crystal & space group & system & theory & remark & result \\
\hline
EuSrSe₂ & No. 123 & - & DFT-LDA & - & N(E) within ~0.2 eV of EF 0.409 states/eV per atom; mean carrier speed at the Fermi energy 1.277 10⁵ m/s; DOS spin polarization near EF 82.74 %; largest local magnetic moment (spin contribution) 6.781 μ_B \\
NiAl7 & C2/m & -2.25% biaxial strain in the (001) plane, other dimensions held & r2SCAN meta-GGA & doubtful: the k-mesh, or the interpolation on it, may be too coarse & N(E) within ~0.2 eV of EF 0.369 states/eV per atom \\
MnFe₂Ni₂ & No. 107 & ε_[001] = +1%, uniaxial & DFT (PBE) & - & N(E) within ~0.2 eV of EF 1.291 states/eV per atom; DOS spin polarization near EF 4.50 %; largest local magnetic moment (spin contribution) 2.322 μ_B; elastic strain energy 0.588 meV/atom; uniaxial stress (+ tensile, − compressive) 1.978 GPa \\
RuPtNiSi₆ & No. 156 & - & DFT-LDA & - & N(E) within ~0.2 eV of EF 0.256 states/eV per atom \\